First-principles data

- gas-phase reaction Zn(NEtMe)2 + H2O → Zn(NEtMe)(OH) + HNEtMe: PBE0-D3(BJ) (remark: not checked against measurements; the saddle lies below the separated products; the reactants first form a complex; the barrier from the reactants' complex may be much higher) activation enthalpy at 298 K (one step, from separated reactants) -32.4 kJ/mol, activation entropy at 298 K and 1 bar (one step, from separated reactants) -157 J/(mol K)
- gas-phase reaction SiHMe(OEt)2 + H2O → SiHMe(OH)(OEt) + EtOH: CCSD(T)//PBE0-D3(BJ) (remark: not checked against measurements; the barrier from the reactants' complex may be much higher) activation enthalpy at 298 K (one step, from separated reactants) 95.7 kJ/mol
- Ir(CH$_{2}$CHCH$_{2}$)(CO)$_{3}$ + Al(CH$_{3}$)$_{3}$ → Ir(CH$_{3}$)(CO)$_{3}$ + Al(CH$_{2}$CHCH$_{2}$)(CH$_{3}$)$_{2}$ (gas-phase ligand exchange): PBE0-D3(BJ)//ωB97X-D3(BJ) (remark: not checked against measurements; part of the path wasn't followed, so the barrier may be higher; a lower saddle may exist) activation enthalpy at 298 K (from separated reactants, singlet path) 48.7 kJ/mol
- gas-phase reaction CoCp(CO)2 + C6H5OH → Co(OC6H5)(CO)2 + CpH, second reactant: a molecular model of a phenolic hydroxyl; surface modeled: an oxidised carbon mask, or a resist: PBE0-D3(BJ)//ωB97X-D3(BJ) (remark: not checked against measurements; the saddle lies below the separated products) activation enthalpy at 298 K (from separated reactants, triplet path) 84.6 kJ/mol
- gas-phase reaction WO2HI → WO2 + HI: PBE0-D3(BJ) (remark: not checked against measurements; the saddle lies below the separated products) activation enthalpy at 298 K (one step) 316.4 kJ/mol, activation entropy at 298 K and 1 bar (one step) 19 J/(mol K)
- addition reaction WOCl$_{4}$ + SiH$_{2}$Cl$_{2}$ → W(SiH$_{2}$ClO)Cl$_{5}$ in the gas phase: PBE0-D3(BJ)//ωB97X-D3(BJ) (remark: not checked against measurements) activation enthalpy at 298 K (from separated reactants, singlet path) 78.4 kJ/mol
- the gas-phase ligand exchange MoO2F2 + Si2H6 → MoH(O)2F + SiH3SiH2F: PW6B95-D3(BJ)//ωB97X-D3(BJ) (remark: not checked against measurements) activation enthalpy at 298 K (from separated reactants, singlet path) 63.5 kJ/mol
- gas-phase reaction Al(CH3CH(CH3)O)(CH3)2 + Si(OCH3)(OSiH3)3 → Al(OSi(OSiH3)3)(CH3)2 + CH3CH(CH3)OCH3, second reactant: a molecular model of a methoxy group; surface modeled: silica: r2SCAN-D4//ωB97X-D3(BJ) (remark: not checked against measurements) activation enthalpy at 298 K (from separated reactants, singlet path) 91.0 kJ/mol
- gas-phase reaction Ru(EtCp)Et(CO)2 + SiH4 → Ru(EtCp)H(CO)2 + SiH3Et: ωB97M-V//PBE0-D3(BJ) (remark: not checked against measurements; oxidative addition wasn't searched) activation enthalpy at 298 K (one step, from separated reactants) 298.1 kJ/mol, Gibbs energy of activation at 298 K and 1 bar (one step, from separated reactants) 344 kJ/mol, Gibbs energy of activation at 500 K and 1 bar (one step, from separated reactants) 375 kJ/mol, Gibbs energy of activation at 700 K and 1 bar (one step, from separated reactants) 405 kJ/mol
- gas-phase reaction Cu(dmap)2 + NH3 → Cu(NH2)(dmap) + Hdmap, dmap: 1-dimethylamino-2-propoxo: ωB97M(2)//PBE0-D3(BJ) (remark: not checked against measurements; the saddle lies below the separated products; the barrier from the reactants' complex may be much higher) activation enthalpy at 298 K (one step, from separated reactants) 46.9 kJ/mol
- gas-phase reaction Mo(NEt2)4 → MoH(NEt2)3 + EtN=CHMe: ωB97M-V//PBE0-D3(BJ) (remark: not checked against measurements; the saddle lies below the separated products; the products need a change of spin) activation enthalpy at 298 K (one step) 121.9 kJ/mol, Gibbs energy of activation at 298 K and 1 bar (one step) 125 kJ/mol, Gibbs energy of activation at 500 K and 1 bar (one step) 125 kJ/mol, Gibbs energy of activation at 700 K and 1 bar (one step) 124 kJ/mol
- gas-phase reaction AlMe2(OiPr) + H2O → AlMe(OH)(OiPr) + CH4: ωB97M(2)//PBE0-D3(BJ) (remark: not checked against measurements; the reactants first form a complex; the barrier from the reactants' complex may be much higher) activation enthalpy at 298 K (one step, from separated reactants) -0.9 kJ/mol